DFT results

epsilon-In2S3(0001), thickness t = 11.9 Å by PET-MAD-S 1.6 (machine-learned potential) → surface energy 0.19 J/m2
Ti2Ag(110) in I4/mmm, thickness t = 12.1 Å by DFT (LDA) → surface energy 2.20 J/m2
BaZnOS(100) in Cmcm, thickness t = 3.9 Å by SevenNet-l3i5 (machine-learned potential) → surface energy 0.36 J/m2
LiScS2(11-20) in R-3m, thickness t = 5.5 Å by optB88-vdW (remark: doubtful: it includes the strain energy of another functional's geometry) → surface energy 1.23 J/m2
TaNbP2 in Imm2, (010) surface, 8.4 Å film by DFT-PBE → surface energy 2.73 J/m2
CrGeTe2 in Pnnm, (100) surface, 13.6 Å film by DFT-PBE → surface energy 0.30 J/m2
rutile VO2 in P42/mnm, (100) surface, 6.8 Å film by DFT (LDA) → surface energy 1.09 J/m2
Sn2STe in Cm, (010) surface, 8.5 Å film by PET-OMat-S (machine-learned potential) → surface energy 0.14 J/m2
MgPb(100) in Pmma, thickness t = 8.0 Å by PET-MAD-S 1.6 (machine-learned potential) (remark: doubtful) → surface energy 0.37 J/m2
Ni2Cu3(001) in C2/m, thickness t = 15.9 Å by PW91 (remark: doubtful: it includes the strain energy of another functional's geometry) → surface energy 2.47 J/m2
Pd3Cu(100) in I4/mmm, thickness t = 3.8 Å by MEAM (force field) → surface energy 1.62 J/m2
α-NaS in P-62m, (10-10) surface, 17.7 Å film by DFT-PBE → surface energy 0.43 J/m2